DFT results

product complex of the gas-phase ligand exchange SnCl2 + Al(N(CH3)2)3 → Sn(N(CH3)2)Cl + Al(N(CH3)2)2Cl, spin-zero state by ωB97X-D3(BJ) => Sn-Cl distance (bond that the reaction breaks) 4.57 Å, Sn-Cl Mayer bond order (bond that the reaction breaks) 0.00, Al-N distance (bond that the reaction breaks) 1.94 Å, Al-N Mayer bond order (bond that the reaction breaks) 0.69, Sn-N distance (bond that the reaction forms) 2.24 Å, Sn-N Mayer bond order (bond that the reaction forms) 0.48
entrance-channel complex of the gas-phase SnHCl3 + BH3 → SnH2Cl2 + BH2Cl exchange reaction, spin-zero state by ωB97X-D3(BJ) => Sn-Cl distance (bond that the reaction breaks) 2.28 Å, Sn-Cl Mayer bond order (bond that the reaction breaks) 1.05, B-H distance (bond that the reaction breaks) 1.28 Å, B-H Mayer bond order (bond that the reaction breaks) 0.59, Sn-H distance (bond that the reaction forms) 1.94 Å, Sn-H Mayer bond order (bond that the reaction forms) 0.35
entrance-channel complex of the gas-phase SnCl2 + Al(C2H5)3 → Sn(C2H5)Cl + Al(C2H5)2Cl exchange reaction, spin-zero state by ωB97X-D3(BJ) => Sn-Cl distance (bond that the reaction breaks) 2.45 Å, Sn-Cl Mayer bond order (bond that the reaction breaks) 0.75, Al-C distance (bond that the reaction breaks) 2.00 Å, Al-C Mayer bond order (bond that the reaction breaks) 0.96, Sn-C distance (bond that the reaction forms) 3.39 Å, Sn-C Mayer bond order (bond that the reaction forms) 0.05